Relaxed structures from a DFT study of Te on Sb's site at the Sb core of the 30° Shockley partial in GaSb (F-43m)

They can include metastable forms and reference structures, such as a clean host or a free molecule. Learned potentials proposed many of the starting structures, and made any amorphous part.

The defect in the dipole's cell (Ga288Sb287Te, charge -1), relaxed in r2SCAN:
576
Lattice="23.1983 -21.2788 1.0439 21.9976 21.2788 -0.9209 0 0 17.3492" pbc="T T T"
Sb 13.52 10.177 -0.389
Ga 31.088 11.094 -0.309
Sb 18.597 6.628 -0.199
Sb 26.135 6.634 -0.164
Ga 21.109 7.508 -0.163
Ga 28.63 7.521 -0.221
Sb 21.088 10.166 -0.176
Sb 28.601 10.178 -0.224
Ga 16.043 11.053 -0.25
Ga 23.595 11.051 -0.169
Sb 16.071 13.717 -0.219
Ga 26.11 14.603 -0.161
Ga 18.654 3.969 -0.127
Ga 26.204 3.979 -0.107
Sb 23.606 13.709 -0.13
Ga 18.595 14.595 -0.142
Sb 18.659 17.252 -0.053
Sb 26.151 17.258 -0.082
Ga 23.838 0.436 0.046
Ga 21.181 18.152 -0.023
Ga 16.306 0.433 0.072
Sb 13.804 -0.452 0.151
Ga 14.071 -3.081 0.289
Ga 29.066 -3.097 0.262
Sb 31.694 -7.506 0.431
Sb 34.228 -3.879 0.432
Ga 11.566 -6.725 0.509
Ga 34.212 -6.566 0.533
Te 11.508 -3.98 0.526
Sb 9.058 -7.539 0.647
Ga 6.653 -3.121 0.775
Ga 36.773 -3.038 0.93
Sb 6.849 -0.463 0.922
Ga 4.372 0.455 1.024
Sb 44.572 -0.46 1.191
Ga 42.104 0.447 1.253
Sb 4.591 3.113 1.304
Sb 36.931 -0.392 1.409
Ga 7.138 3.988 1.377
Sb 7.189 6.651 1.476
Ga 37.317 4.054 1.623
Sb 37.357 6.693 1.659
Ga 9.725 7.496 1.684
Sb 12.319 3.021 1.827
Sb 34.831 3.222 1.825
Ga 32.362 7.572 1.797
Sb 32.341 10.213 1.829
Ga 12.258 11.095 1.751
Sb 14.8 6.616 1.864
Sb 29.888 6.641 1.936
Sb 17.309 10.169 1.933
Ga 14.832 3.947 1.952
Ga 29.947 3.984 2.003
Sb 22.374 6.625 2.013
Ga 17.317 7.506 1.955
Ga 24.875 7.508 2.005
Sb 24.845 10.161 1.996
Ga 27.344 11.046 1.957
Ga 19.825 11.051 1.989
Sb 19.845 13.711 2.029
Sb 27.336 13.697 1.997
Ga 22.357 14.601 2.047
Sb 32.519 -0.437 2.128
Sb 19.938 3.09 2.062
Sb 27.464 3.091 2.064
Ga 22.439 3.971 2.074
Sb 22.413 17.258 2.136
Ga 24.924 18.164 2.113
Sb 25.134 -0.454 2.207
Sb 17.599 -0.447 2.247
Ga 20.087 0.439 2.213
Ga 27.624 0.436 2.165
Ga 12.48 0.387 2.306
Sb 20.262 -18.167 2.384
Ga 22.768 -17.269 2.351
Sb 22.837 -14.613 2.431
Ga 25.349 -13.726 2.443
Ga 22.835 -6.641 2.437
Sb 22.771 -3.987 2.365
Ga 17.735 -3.097 2.374
Ga 25.274 -3.106 2.371
Ga 17.852 -13.709 2.494
Sb 17.858 -11.059 2.519
Sb 25.373 -11.068 2.473
Ga 20.357 -10.177 2.472
Ga 27.889 -10.191 2.52
Sb 20.334 -7.524 2.453
Sb 27.881 -7.531 2.491
Ga 15.325 -6.656 2.522
Sb 15.246 -4.006 2.479
Sb 30.353 -3.981 2.475
Ga 32.862 -3.055 2.528
Ga 12.842 -10.194 2.633
Ga 30.396 -6.642 2.573
Sb 32.945 -11.101 2.682
Sb 12.832 -7.539 2.672
Sb 35.478 -7.503 2.738
Ga 34.806 0.708 2.658
Ga 7.83 -6.698 2.862
Sb 7.822 -4.062 2.924
Ga 10.256 -3.076 2.882
Ga 38.01 -6.655 2.982
Sb 38.065 -3.993 3.072
Ga 8.062 0.444 3.123
Ga 40.614 -3.129 3.169
Sb 3.092 -0.446 3.184
Ga 0.607 0.451 3.261
Sb 40.879 -0.474 3.405
Ga 38.415 0.39 3.508
Sb 10.398 -0.574 3.575
Sb 8.383 3.079 3.559
Sb 38.539 3.081 3.733
Ga 36.109 7.575 3.836
Ga 10.962 3.873 3.916
Sb 10.986 6.567 3.892
Sb 13.516 10.174 3.949
Ga 33.625 4.176 3.984
Sb 33.59 6.784 3.979
Ga 13.506 7.492 4.003
Ga 31.091 11.051 4.03
Sb 18.599 6.629 4.138
Ga 28.633 7.516 4.113
Sb 28.597 10.165 4.113
Ga 16.038 11.057 4.089
Sb 16.061 13.725 4.122
Sb 16.154 3.072 4.155
Sb 31.209 3.095 4.155
Ga 18.657 3.973 4.21
Ga 26.201 3.969 4.227
Sb 26.139 6.624 4.17
Ga 21.109 7.509 4.174
Sb 21.087 10.165 4.16
Ga 23.594 11.052 4.168
Sb 23.602 13.708 4.206
Ga 18.586 14.597 4.201
Ga 26.104 14.602 4.182
Ga 31.277 0.412 4.306
Sb 23.711 3.086 4.252
Sb 18.643 17.255 4.298
Sb 26.146 17.258 4.262
Ga 21.165 18.155 4.319
Sb 28.81 -0.455 4.387
Sb 21.382 -0.449 4.38
Ga 16.364 0.425 4.427
Ga 23.87 0.434 4.363
Sb 24.004 -18.163 4.511
Ga 26.53 -17.27 4.524
Sb 19.007 -3.989 4.545
Ga 21.5 -3.101 4.517
Sb 13.886 -0.46 4.487
Ga 19.022 -17.274 4.572
Sb 19.087 -14.616 4.643
Sb 26.601 -14.61 4.612
Ga 21.588 -13.727 4.607
Sb 21.605 -11.07 4.637
Ga 24.111 -10.185 4.637
Sb 24.094 -7.529 4.615
Ga 26.604 -6.652 4.644
Ga 19.077 -6.64 4.618
Sb 26.546 -3.997 4.563
Ga 29.051 -3.1 4.605
Ga 29.128 -13.732 4.682
Sb 29.159 -11.065 4.704
Ga 16.606 -10.179 4.695
Sb 16.584 -7.531 4.683
Ga 14.009 -3.106 4.66
Sb 14.113 -11.066 4.778
Ga 31.685 -10.183 4.824
Sb 31.698 -7.505 4.768
Sb 34.245 -3.881 4.767
Ga 11.584 -6.733 4.888
Ga 34.219 -6.568 4.867
Sb 11.575 -4.106 4.904
Sb 9.083 -7.587 4.996
Ga 6.642 -3.1 5.133
Ga 36.814 -3.082 5.246
Ga 34.891 0.703 5.171
Sb 6.765 -0.433 5.273
Ga 4.305 0.461 5.393
Sb 44.527 -0.454 5.541
Ga 42.044 0.445 5.627
Sb 4.574 3.116 5.649
Sb 37.17 -0.462 5.692
Ga 7.124 3.988 5.72
Sb 7.182 6.649 5.82
Ga 37.342 4.061 5.911
Sb 37.365 6.698 5.979
Ga 9.721 7.493 6.022
Sb 34.872 3.201 6.073
Ga 12.255 11.094 6.089
Sb 12.31 3.002 6.164
Sb 14.796 6.604 6.199
Ga 32.354 7.574 6.186
Sb 32.343 10.207 6.192
Ga 14.833 3.931 6.282
Ga 29.937 3.984 6.303
Sb 22.378 6.626 6.348
Sb 29.881 6.638 6.277
Ga 17.314 7.499 6.29
Ga 24.878 7.505 6.338
Sb 17.306 10.162 6.267
Sb 24.843 10.158 6.332
Ga 19.823 11.043 6.325
Ga 27.341 11.038 6.294
Sb 27.33 13.687 6.334
Sb 32.742 -0.377 6.411
Sb 19.95 3.09 6.395
Sb 27.456 3.088 6.403
Ga 22.447 3.972 6.411
Sb 19.842 13.701 6.363
Ga 22.352 14.593 6.384
Ga 20.148 0.442 6.543
Ga 27.576 0.434 6.543
Sb 22.403 17.25 6.469
Ga 24.908 18.156 6.451
Sb 17.68 -0.458 6.571
Sb 25.101 -0.458 6.565
Sb 20.248 -18.167 6.727
Ga 22.758 -17.268 6.693
Sb 22.766 -3.99 6.701
Ga 17.766 -3.109 6.718
Ga 25.267 -3.11 6.708
Ga 12.581 0.378 6.674
Sb 22.831 -14.611 6.77
Ga 17.858 -13.706 6.823
Ga 25.344 -13.723 6.781
Sb 25.372 -11.063 6.81
Ga 20.356 -10.176 6.808
Sb 20.331 -7.524 6.79
Sb 27.888 -7.52 6.83
Ga 22.831 -6.642 6.775
Sb 15.288 -4.016 6.798
Sb 30.375 -3.958 6.807
Ga 32.889 -3.014 6.85
Sb 17.859 -11.058 6.853
Ga 27.891 -10.183 6.862
Ga 15.333 -6.666 6.862
Ga 30.407 -6.624 6.907
Sb 32.942 -11.104 7.021
Ga 12.864 -10.257 6.978
Sb 12.87 -7.631 6.992
Sb 35.472 -7.503 7.08
Ga 10.328 -3.273 7.123
Ga 7.821 -6.709 7.178
Ga 38.002 -6.652 7.332
Sb 7.825 -4.072 7.262
Sb 38.044 -3.987 7.438
Ga 40.587 -3.114 7.518
Sb 3.039 -0.454 7.526
Ga 7.935 0.453 7.503
Ga 0.583 0.458 7.59
Sb 10.307 -0.68 7.712
Sb 40.76 -0.449 7.787
Ga 38.275 0.488 7.938
Sb 8.391 3.071 7.897
Sb 38.505 3.149 8.085
Sb 10.985 6.564 8.229
Ga 36.12 7.535 8.182
Ga 10.98 3.871 8.261
Ga 33.639 4.005 8.297
Sb 33.627 6.66 8.306
Ga 13.507 7.49 8.337
Sb 13.516 10.172 8.284
Ga 16.04 11.049 8.424
Ga 31.077 11.074 8.365
Sb 16.169 3.079 8.486
Sb 31.172 3.118 8.483
Ga 18.67 3.978 8.542
Sb 18.604 6.633 8.473
Sb 26.132 6.626 8.51
Ga 21.114 7.511 8.51
Ga 28.626 7.507 8.453
Sb 21.087 10.166 8.498
Sb 28.596 10.158 8.45
Ga 23.593 11.049 8.505
Sb 16.067 13.714 8.455
Sb 23.596 13.705 8.545
Ga 18.589 14.592 8.532
Ga 26.097 14.595 8.516
Ga 31.399 0.475 8.554
Sb 23.713 3.086 8.592
Ga 26.203 3.974 8.567
Sb 18.65 17.25 8.622
Sb 26.13 17.249 8.598
Sb 21.379 -0.452 8.738
Sb 28.906 -0.447 8.688
Ga 16.453 0.44 8.724
Ga 23.855 0.434 8.721
Ga 21.169 18.151 8.654
Sb 24 -18.16 8.849
Sb 14.007 -0.482 8.788
Ga 19.015 -17.267 8.916
Ga 26.523 -17.261 8.866
Ga 21.582 -13.723 8.947
Sb 19.022 -3.997 8.892
Sb 26.55 -3.987 8.899
Ga 21.51 -3.104 8.862
Ga 29.062 -3.097 8.937
Sb 19.078 -14.609 8.984
Sb 26.597 -14.604 8.951
Ga 29.126 -13.736 9.027
Sb 21.602 -11.065 8.976
Sb 29.158 -11.069 9.045
Ga 16.604 -10.194 9.036
Ga 24.11 -10.181 8.975
Sb 16.586 -7.543 9.024
Sb 24.096 -7.524 8.953
Ga 19.077 -6.648 8.961
Ga 26.607 -6.644 8.981
Ga 14.038 -3.14 8.968
Sb 14.118 -11.106 9.133
Sb 31.693 -7.504 9.107
Sb 34.227 -3.877 9.107
Ga 31.683 -10.184 9.162
Ga 11.615 -6.821 9.176
Ga 34.211 -6.564 9.208
Sb 11.628 -4.212 9.187
Sb 9.082 -7.573 9.321
Ga 6.622 -3.117 9.457
Ga 36.774 -3.036 9.604
Sb 6.662 -0.447 9.636
Ga 4.22 0.473 9.729
Sb 44.543 -0.46 9.866
Ga 42.082 0.449 9.927
Sb 4.567 3.117 9.988
Sb 36.937 -0.39 10.083
Ga 7.136 3.962 10.072
Sb 7.184 6.632 10.162
Ga 37.317 4.055 10.306
Sb 37.356 6.694 10.347
Ga 9.721 7.488 10.362
Ga 12.255 11.092 10.424
Sb 12.36 3.03 10.497
Sb 34.83 3.222 10.502
Sb 14.811 6.627 10.533
Ga 32.36 7.563 10.472
Sb 32.346 10.2 10.499
Ga 14.866 3.963 10.616
Sb 29.887 6.634 10.612
Ga 17.327 7.513 10.627
Sb 17.311 10.173 10.607
Ga 27.344 11.044 10.626
Sb 10.353 -0.683 10.701
Sb 19.949 3.092 10.735
Sb 27.461 3.088 10.74
Ga 22.446 3.974 10.747
Ga 29.946 3.979 10.68
Sb 22.378 6.627 10.687
Ga 24.878 7.508 10.679
Sb 24.846 10.161 10.669
Ga 19.827 11.052 10.664
Sb 19.84 13.71 10.704
Sb 27.339 13.694 10.664
Ga 22.35 14.597 10.723
Sb 32.52 -0.435 10.805
Ga 27.621 0.434 10.846
Sb 22.401 17.253 10.813
Ga 24.907 18.156 10.791
Sb 17.665 -0.454 10.922
Sb 25.131 -0.454 10.892
Ga 12.736 0.415 10.916
Ga 20.134 0.444 10.895
Ga 22.758 -17.264 11.03
Sb 22.771 -3.987 11.046
Ga 25.273 -3.106 11.049
Sb 20.253 -18.166 11.06
Sb 22.83 -14.609 11.107
Ga 25.342 -13.722 11.121
Sb 25.368 -11.064 11.149
Sb 20.333 -7.524 11.134
Ga 22.834 -6.641 11.116
Sb 15.294 -4.016 11.13
Sb 30.351 -3.979 11.149
Ga 17.77 -3.107 11.054
Ga 17.851 -13.709 11.173
Sb 17.856 -11.06 11.199
Ga 20.355 -10.177 11.151
Ga 27.886 -10.188 11.2
Sb 27.878 -7.528 11.168
Ga 15.331 -6.666 11.196
Ga 30.393 -6.64 11.249
Ga 32.861 -3.054 11.203
Ga 12.864 -10.254 11.321
Sb 12.866 -7.626 11.334
Ga 10.356 -3.268 11.309
Ga 34.81 0.707 11.334
Sb 32.942 -11.107 11.357
Sb 35.476 -7.505 11.412
Ga 7.83 -6.692 11.507
Sb 7.848 -4.053 11.581
Ga 38.009 -6.656 11.657
Sb 38.062 -3.994 11.747
Ga 40.611 -3.13 11.847
Ga 8.092 0.403 11.756
Sb 3.005 -0.455 11.88
Ga 0.543 0.456 11.95
Sb 40.879 -0.475 12.089
Ga 38.416 0.389 12.19
Sb 8.444 3.037 12.228
Sb 38.537 3.08 12.414
Ga 36.109 7.576 12.534
Ga 11.012 3.869 12.601
Sb 10.997 6.564 12.562
Sb 13.518 10.177 12.621
Ga 33.626 4.176 12.662
Sb 33.59 6.784 12.657
Ga 13.514 7.497 12.674
Ga 31.093 11.055 12.692
Sb 16.164 3.089 12.827
Sb 31.209 3.095 12.832
Sb 18.605 6.634 12.812
Sb 26.14 6.625 12.845
Ga 21.114 7.512 12.848
Ga 28.633 7.518 12.786
Sb 21.091 10.168 12.834
Sb 28.599 10.168 12.784
Ga 16.04 11.059 12.764
Ga 23.597 11.054 12.842
Sb 16.062 13.727 12.798
Ga 26.107 14.603 12.846
Sb 23.71 3.087 12.93
Ga 18.668 3.979 12.881
Ga 26.201 3.97 12.904
Sb 23.605 13.71 12.879
Ga 18.587 14.597 12.878
Sb 26.159 17.258 12.928
Ga 31.278 0.412 12.984
Sb 18.643 17.255 12.975
Ga 21.164 18.154 12.999
Sb 13.919 -0.457 13.14
Sb 28.81 -0.454 13.065
Sb 21.376 -0.447 13.082
Ga 16.383 0.442 13.052
Ga 23.866 0.435 13.053
Sb 23.994 -18.161 13.187
Ga 26.522 -17.263 13.207
Sb 19.012 -3.986 13.238
Sb 26.545 -3.995 13.241
Ga 21.505 -3.099 13.204
Ga 19.019 -17.274 13.251
Sb 19.085 -14.616 13.322
Sb 26.596 -14.606 13.289
Ga 21.585 -13.726 13.287
Sb 21.603 -11.069 13.315
Ga 24.109 -10.184 13.315
Sb 24.093 -7.528 13.293
Ga 19.077 -6.638 13.303
Ga 26.602 -6.649 13.321
Ga 14.026 -3.11 13.274
Ga 29.051 -3.1 13.282
Ga 29.128 -13.74 13.364
Sb 29.159 -11.071 13.38
Ga 16.605 -10.177 13.378
Sb 16.583 -7.529 13.364
Sb 31.698 -7.506 13.442
Sb 34.244 -3.883 13.441
Sb 14.112 -11.064 13.49
Ga 31.684 -10.185 13.498
Ga 11.587 -6.726 13.478
Ga 34.218 -6.57 13.542
Sb 11.589 -4.096 13.486
Sb 9.088 -7.581 13.643
Ga 6.657 -3.099 13.784
Ga 34.893 0.702 13.848
Ga 36.813 -3.084 13.922
Sb 6.784 -0.437 13.943
Ga 4.315 0.454 14.016
Sb 44.518 -0.457 14.243
Ga 42.038 0.444 14.318
Sb 4.585 3.107 14.313
Sb 37.171 -0.465 14.371
Ga 7.152 3.944 14.392
Sb 7.194 6.62 14.487
Ga 37.343 4.059 14.594
Sb 37.366 6.696 14.668
Ga 9.725 7.488 14.693
Sb 12.35 3.025 14.847
Sb 34.872 3.2 14.75
Ga 12.256 11.093 14.763
Sb 10.227 -0.602 14.854
Sb 14.809 6.627 14.872
Ga 32.355 7.584 14.861
Sb 17.313 10.172 14.942
Sb 32.339 10.223 14.864
Ga 14.849 3.963 14.956
Ga 29.938 3.99 14.979
Sb 22.376 6.626 15.024
Sb 29.882 6.647 14.952
Ga 17.325 7.512 14.964
Ga 24.878 7.508 15.013
Sb 24.847 10.162 15.006
Ga 19.83 11.05 15
Ga 27.345 11.046 14.964
Sb 19.85 13.707 15.038
Sb 27.337 13.697 15
Sb 32.745 -0.378 15.086
Sb 19.941 3.092 15.075
Sb 27.457 3.092 15.079
Ga 22.442 3.971 15.088
Ga 22.361 14.598 15.058
Sb 22.419 17.254 15.142
Ga 24.928 18.161 15.118
Sb 25.101 -0.456 15.248
Ga 20.092 0.442 15.231
Ga 27.577 0.437 15.222
Sb 17.6 -0.443 15.265
Ga 12.586 0.39 15.272
Sb 20.248 -18.168 15.403
Ga 22.757 -17.269 15.371
Sb 22.831 -14.612 15.447
Sb 22.767 -3.988 15.385
Ga 17.748 -3.093 15.398
Ga 25.268 -3.107 15.388
Ga 17.858 -13.705 15.503
Ga 25.344 -13.723 15.46
Sb 17.859 -11.057 15.534
Sb 25.374 -11.064 15.486
Ga 20.357 -10.176 15.488
Ga 27.891 -10.181 15.534
Sb 20.332 -7.524 15.471
Sb 27.89 -7.519 15.503
Ga 15.327 -6.652 15.538
Ga 22.832 -6.641 15.454
Sb 15.261 -4.003 15.454
Sb 30.377 -3.959 15.481
Ga 32.891 -3.016 15.525
Ga 30.409 -6.625 15.581
Ga 10.279 -3.093 15.583
Sb 32.944 -11.107 15.692
Ga 12.842 -10.192 15.67
Sb 12.832 -7.537 15.659
Sb 35.472 -7.505 15.754
Ga 7.831 -6.7 15.824
Sb 7.85 -4.064 15.92
Ga 38.002 -6.652 16.008
Sb 38.044 -3.988 16.114
Ga 8.182 0.414 16.145
Ga 40.588 -3.117 16.196
Sb 3.102 -0.452 16.195
Ga 0.63 0.452 16.27
Sb 40.76 -0.453 16.474
Ga 38.275 0.482 16.619
Sb 8.424 3.059 16.58
Sb 38.51 3.141 16.761
Ga 10.987 3.887 16.932
Sb 10.994 6.576 16.9
Ga 36.112 7.559 16.856
Ga 33.639 4.01 16.972
Sb 33.625 6.667 16.98
Ga 13.513 7.498 17.013
Ga 31.403 0.478 17.228
Sb 16.143 3.082 17.168
Sb 31.174 3.122 17.157
Sb 23.711 3.089 17.268
Sb 21.353 -0.449 17.413
Sb 28.912 -0.446 17.361
Sb 24.013 -18.163 17.519
Ga 26.538 -17.269 17.534
Ga 21.497 -3.1 17.538
Ga 19.018 -17.27 17.592
Sb 26.605 -14.611 17.623
Ga 21.585 -13.725 17.624
Sb 24.1 -7.525 17.628
Ga 19.072 -6.641 17.636
Sb 19.003 -3.989 17.569
Sb 26.555 -3.987 17.574
Sb 19.082 -14.612 17.66
Ga 29.134 -13.739 17.686
Sb 21.607 -11.067 17.651
Sb 29.161 -11.071 17.711
Ga 16.6 -10.185 17.711
Ga 24.114 -10.182 17.651
Sb 16.577 -7.533 17.699
Ga 26.611 -6.645 17.655
Sb 14.104 -11.071 17.808
Ga 31.685 -10.185 17.833
